Calculated properties

| crystal | symmetry | functional | result |
|---|---|---|---|
| rhombohedral CaLa2ZrO6 | R3, No. 146 | r²SCAN | ΔHf -3.63 eV atom⁻¹ |
| monoclinic CoFCl | P2_1/m, No. 11 | rVV10 | magnetic moment per atom 1.00 μ_B/atom |